DFT results

[HSE06 on r2SCAN geometries] a-InGaZnO (In:Ga:Zn = 1:3:6), Zn atom (bonded to 4 O and 1 H; to 5 O without the defect; 1.91 Å from the defect) at interstitial H (charge -1; as H on metal; nearest metals Zn at 1.7 Å, Zn at 1.9 Å, Zn at 2.0 Å, Zn at 3.1 Å and Zn at 3.4 Å) (remark: such values missed their lab check; a learned potential made the glass; usually not the lowest form at this charge; includes a lasting rearrangement of the glass): C_Q (e²qQ/h) of ⁶⁷Zn = -23.9 MHz
[r2SCAN] crystalline germanium (Fd-3m) with 3.4×10²⁰ cm⁻³ of beryllium impurities occupying 0.781% of the lattice sites, periodically repeated neutral dopants, lattice constants fixed at the undoped r2SCAN values, no SOC, L-point conduction band edge (remark: not checked against measurements): ratio of doped to pristine band group velocity at the Fermi level, with supercell folding corrected for = 0.99, spectral weight of the band crossing E_F after unfolding = 89 %, Be contribution to the band at the Fermi level = 1.8 %, host band weight on the substitution site before doping (at the Fermi surface) = 0.8 %
[optB88-vdW//rev-vdW-DF2] reaction ZrCp2Cl2* + Al(N(CH3)2)2* → ZrCp2Cl* + Al(N(CH3)2)2Cl* on Al-terminated D023-ZrAl3(110) (remark: the same calculation in rev-vdW-DF2 missed its lab check): ΔE‡ from the separately adsorbed reactants = 0.49 eV
[r2SCAN+rVV10] Mo(110) bearing 0.5 ML O at threefold hollow sites in a (2×1) arrangement, gain peak (mostly the C-H stretch of CH3 bonded to N; the higher in wavenumber of 2 such) in the infrared difference spectrum (after less before, reacting groups only, field normal to the surface, 20 cm-1 line width) of the step SiMe3(NMe2) → SiMe3* + NMe2*, 1.1 nm² per periodic cell (remark: not checked against measurements; the product may have lower forms): infrared intensity per cell of a single line as high as the gain peak = 16 km/mol
[LDA] Pca2₁ Hf₀.₅Zr₀.₅O₂ with Zn on 6.25% and W on 6.25% of the cation sites, cell relaxed to zero stress, single Hf₁₄Zr₁₄Zn₂W₂O₆₄ SQS, all units switched together through Pbcm, oxygen penetrating the cation planes (remark: the same calculation in r2SCAN+rVV10 missed its lab check; real films switch at far lower fields): theoretical intrinsic coercivity from the steepest slope of the polarization-reversal path, forward = 15.6 MV/cm, E_c,int from the path's maximum slope, backward direction = 14.6 MV/cm
[PBEsol] Au in #225, V_Au-mediated Ta_Au diffusion, path: the lowest for long-range travel: migration energy = 1.92 eV
[r2SCAN] CaF2 in Fm-3m, Al migration by the vacancy mechanism, path: the lowest for long-range travel, on Ca's site, paired with a vacancy of Ca, charge -1 (remark: a rival form or path lies close; not checked against measurements): migration barrier at a hydrostatic volumetric strain of -1.5% = 1.606 eV, migration barrier at a hydrostatic volumetric strain of +1.5% = 1.508 eV, activation energy for migration in the most favorable orientation, (001) biaxial strain of -2% = 1.436 eV, activation energy for migration in the most favorable orientation, (001) biaxial strain of +2% = 1.347 eV, activation energy for migration in the most favorable orientation, uniaxially stressed along [110] to -1% strain = 1.463 eV, activation energy for migration in the most favorable orientation, uniaxially stressed along [110] to +1% strain = 1.495 eV
[r2SCAN + harmonic transition-state theory] Mo3Si in Pm-3n, S migration by the interstitial mechanism (remark: not checked against measurements; most of the impurity would be trapped at vacancies, so a measured diffusivity would be lower): log10 of the diffusion coefficient in m²/s at 100 °C = -12.7, log10 of the diffusion coefficient in m²/s at 400 °C = -10.0, log10 of the diffusion coefficient in m²/s at 800 °C = -8.7, Arrhenius activation energy E_a of diffusion at 400 °C = 0.45 eV, log₁₀[D₀/(m² s⁻¹)] at 400 °C = -6.6
[HSE06] monoclinic Ga₂O₃, Ag on the Ga site, charge +1, spin 1/2, on the Ga site with 6 O at a mean 2.00 Å, about C1 symmetry, nucleus: O with 2 Ga at 1.85 to 1.95 Å and 1 Ag at 2.15 Å, with the most spin: oxygen-17 hyperfine interaction tensor eigenvalue closest to zero = -8.85 MHz, principal component of A(¹⁷O) with the second-largest magnitude = -9.49 MHz, ¹⁷O A-tensor eigenvalue of largest magnitude = -180 MHz, core contribution to the ¹⁷O Fermi contact term = 48.8 MHz
[r2SCAN] Cu in Fm-3m, cleavage through a sheet of interstitial H in the (111) plane, 2.01 H per nm² or 1 per 9 primitive cells of the plane, neutral cell, cut between atomic planes 2.06 Å apart: rigid-body separation energy E_sep at a crack opening of 0.25 Å = 0.264 J m⁻², rigid-body separation energy E_sep at a crack opening of 0.45 Å = 0.664 J m⁻², rigid-body separation energy E_sep at a crack opening of 0.65 Å = 1.081 J m⁻², rigid-body separation energy E_sep at a crack opening of 0.9 Å = 1.542 J m⁻², rigid-body separation energy E_sep at a crack opening of 1.4 Å = 2.193 J m⁻², rigid-body separation energy E_sep at a crack opening of 2.2 Å = 2.692 J m⁻²
[PBEsol] interfacial Cu at coincident Mo(110)/Ti(0001), one solute per 1.05 nm² of interface, lattice-matched at 15:14 surface cells with a 0.4° twist, mismatch strain of 1.4% and -0.6% taken up by Ti (remark: the same calculation in r2SCAN missed its lab check; an idealized interface, with no sites tried inside the Ti; the partner has distorted; may depend strongly on the coverage): change in Griffith work of interfacial separation per solute atom (Rice-Wang, negative if embrittling), solute on the titanium fracture surface = 0.74 eV
[r2SCAN on r2SCAN+rVV10 geometries] amorphous HfO₂ surface at a coverage of 6.7 F atoms per nm², surface Hf atom (bonded to 4 O and 2 F, and to Cl of the adsorbate; 3.3 Å below the adsorbate-free surface's top heavy atom) beside reacted SiCl4 (split into Cl3Si (on O) and Cl (on Hf)), at a coverage of 0.84/nm² (remark: one small patch, and a learned potential made the glass; the surface is metastable, as it has a lower form; other products may be lower): Bader effective charge of hafnium in the ground state = 2.67 e, Bader charge on Hf in the core-hole state, including the charge of the hole = 2.81 e